First-principles data

YB (R-3m) | r²SCAN+rVV10 | crystallographic density D_x: 4.93 g/cm³ | atomisation energy per atom: 5.77 eV/atom | N(E_F): 0.458 per eV per atom
As1 Pb4 Se3 (#221) | r²SCAN+rVV10 | crystallographic density D_x: 8.41 g/cm³ | formation energy with respect to competing phases: 56 meV atom⁻¹ | atomisation energy per atom: 3.40 eV/atom | N(E_F): 0.44 per eV per atom
Al2 Ba1 O7 Sb2 (#155) | r²SCAN+rVV10 | crystallographic density D_x: 4.46 g/cm³ | formation energy with respect to competing phases: 28 meV atom⁻¹ | atomisation energy per atom: 5.51 eV/atom
molybdenum(III) oxide (#167) | r²SCAN+U | crystallographic density D_x: 6.62 g/cm³ | formation energy with respect to competing phases: -79 meV atom⁻¹
(C2H6)(CH4)(HCl)2(PClF2) (#1) | r²SCAN+rVV10 | crystallographic density D_x: 1.36 g/cm³ | formation energy with respect to competing phases: 39 meV atom⁻¹ | atomisation energy per atom: 3.51 eV/atom
Se6 Si2 Sn1 Zr1 (#149) | r²SCAN+rVV10 | crystallographic density D_x: 4.68 g/cm³ | formation energy with respect to competing phases: 34 meV atom⁻¹ | atomisation energy per atom: 4.29 eV/atom
Li4MoO5 (C2/c) | r²SCAN+U | crystallographic density D_x: 3.91 g/cm³ | formation energy with respect to competing phases: 27 meV atom⁻¹
osmium digermanide (#12) | r2SCAN meta-GGA | crystallographic density D_x: 11.83 g/cm³ | formation energy with respect to competing phases: -11 meV atom⁻¹ | atomisation energy per atom: 5.35 eV/atom | N(E_F): 0.09 per eV per atom [expt.: density 11.1 g/cm³ (monoclinic, pycnometric)]
F2 Mg3 O10 S6 Si4 W3 (#8) | r²SCAN+rVV10 | crystallographic density D_x: 4.82 g/cm³ | formation energy with respect to competing phases: 9 meV atom⁻¹ | atomisation energy per atom: 5.99 eV/atom
HfZrAl5Si (Imm2) | r2SCAN meta-GGA | crystallographic density D_x: 5.39 g/cm³ | formation energy with respect to competing phases: 52 meV atom⁻¹ | atomisation energy per atom: 4.76 eV/atom | N(E_F): 0.27 per eV per atom
KBa2SnBiH2(CN2) (#156) | r²SCAN+rVV10 | crystallographic density D_x: 4.40 g/cm³ | formation energy with respect to competing phases: 139 meV atom⁻¹ | atomisation energy per atom: 3.93 eV/atom
CaGa2O4 (P21/c) | r2SCAN meta-GGA | crystallographic density D_x: 4.44 g/cm³ | formation energy with respect to competing phases: 7 meV atom⁻¹ | atomisation energy per atom: 5.18 eV/atom
Al2 N4 Si1 Zn1 (#26) | r2SCAN meta-GGA | crystallographic density D_x: 4.09 g/cm³ | formation energy with respect to competing phases: 7 meV atom⁻¹ | atomisation energy per atom: 5.36 eV/atom
Tl2PdAs4Se6S2 (P-1) | r²SCAN+rVV10 | crystallographic density D_x: 5.82 g/cm³ | formation energy with respect to competing phases: 25 meV atom⁻¹ | atomisation energy per atom: 3.16 eV/atom
Ca1 Hf2 Lu1 N4 (#74) | r2SCAN meta-GGA | crystallographic density D_x: 10.39 g/cm³ | formation energy with respect to competing phases: -1 meV atom⁻¹ | atomisation energy per atom: 6.71 eV/atom | N(E_F): 0.14 per eV per atom
ordered K2AgIn0.5Al0.5As2 (#12) | r2SCAN meta-GGA | crystallographic density D_x: 4.29 g/cm³ | formation energy with respect to competing phases: 31 meV atom⁻¹ | atomisation energy per atom: 2.75 eV/atom
Hf2TiSnC2 (P63/mmc) | r2SCAN meta-GGA | crystallographic density D_x: 10.17 g/cm³ | formation energy with respect to competing phases: 50 meV atom⁻¹ | atomisation energy per atom: 6.86 eV/atom | N(E_F): 0.25 per eV per atom
Mg3ScO4 (Pm-3m) | r2SCAN meta-GGA | crystallographic density D_x: 3.74 g/cm³ | formation energy with respect to competing phases: 229 meV atom⁻¹ | atomisation energy per atom: 5.40 eV/atom | N(E_F): 0.26 per eV per atom
β-aluminum titanate | r2SCAN meta-GGA | crystallographic density D_x: 3.72 g/cm³ | formation energy with respect to competing phases: 23 meV atom⁻¹ | atomisation energy per atom: 6.55 eV/atom [expt.: density 3.68 g/cm³]
Cs3 S3 Sc1 Se3 Y2 (#8) | r2SCAN meta-GGA | crystallographic density D_x: 4.43 g/cm³ | formation energy with respect to competing phases: 18 meV atom⁻¹ | atomisation energy per atom: 4.58 eV/atom
Y4Se3S (R-3m) | r²SCAN+rVV10 | crystallographic density D_x: 5.63 g/cm³ | formation energy with respect to competing phases: 7 meV atom⁻¹ | atomisation energy per atom: 5.67 eV/atom | N(E_F): 0.38 per eV per atom
Al1 Hf4 S4 Se4 (#216) | r²SCAN+rVV10 | crystallographic density D_x: 6.67 g/cm³ | formation energy with respect to competing phases: 59 meV atom⁻¹ | atomisation energy per atom: 5.63 eV/atom | N(E_F): 0.35 per eV per atom
O6 Ta1 V3 (#146) | r²SCAN+U | crystallographic density D_x: 6.59 g/cm³ | formation energy with respect to competing phases: -10 meV atom⁻¹
ordered Ni3Ge0.5Si0.5 (#225) | r2SCAN meta-GGA | crystallographic density D_x: 8.78 g/cm³ | formation energy with respect to competing phases: 6 meV atom⁻¹ | atomisation energy per atom: 4.89 eV/atom | N(E_F): 0.52 per eV per atom
Ge1 Se3 Si1 (#12) | r²SCAN+rVV10 | crystallographic density D_x: 4.45 g/cm³ | formation energy with respect to competing phases: 63 meV atom⁻¹ | atomisation energy per atom: 3.73 eV/atom
LaBiO4 (C2/c) | r2SCAN meta-GGA | crystallographic density D_x: 7.67 g/cm³ | formation energy with respect to competing phases: 18 meV atom⁻¹ | atomisation energy per atom: 5.09 eV/atom
YAg3In2 (P-3m1) | r2SCAN meta-GGA | crystallographic density D_x: 8.37 g/cm³ | formation energy with respect to competing phases: 54 meV atom⁻¹ | atomisation energy per atom: 3.18 eV/atom | N(E_F): 0.46 per eV per atom
Al4 C11 Zr8 (#166) | r2SCAN meta-GGA | crystallographic density D_x: 5.57 g/cm³ | formation energy with respect to competing phases: 23 meV atom⁻¹ | atomisation energy per atom: 7.01 eV/atom | N(E_F): 0.13 per eV per atom
B1 Li1 Mg1 N2 (#119) | rev-vdW-DF2 | crystallographic density D_x: 1.83 g/cm³ | formation energy with respect to competing phases: 1 meV atom⁻¹ [expt.: B1 Li1 Mg1 N2 (tetragonal): density 1.81 g/cm³ (X-ray density)]
Os3 Se4 Te2 (#61) | r²SCAN+rVV10 | crystallographic density D_x: 10.96 g/cm³ | formation energy with respect to competing phases: 84 meV atom⁻¹ | atomisation energy per atom: 4.78 eV/atom
As1 Br2 Y2 (#194) | vdW-DF3-opt2 | crystallographic density D_x: 4.91 g/cm³ | formation energy with respect to competing phases: 105 meV atom⁻¹ | N(E_F): 0.59 per eV per atom
C4 Mg6 O7 Si4 (#164) | DFT (PBEsol) | crystallographic density D_x: 3.39 g/cm³ | formation energy with respect to competing phases: 34 meV atom⁻¹